DFT results

| formula | functional | R_Ga–F (reacting bond in reactant 1) [Å] | Mayer bond order (MBO) of the reactive Ga–F bond in the first reactant | Ga partial charge in the first reactant (Hirshfeld scheme) [e] | reacting H-O bond distance in reactant 2 [Å] | H–O Mayer bond order in the second reactant (reacting bond) |
|---|---|---|---|---|---|---|
| vapor-phase conversion of GaF3 to Ga(CH3CH(CH3)O)F2 by protonolysis with CH3CH(CH3)OH (byproduct HF) | ωB97X-D3(BJ) | 1.73 | 1.06 | 0.83 | 0.96 | 0.98 |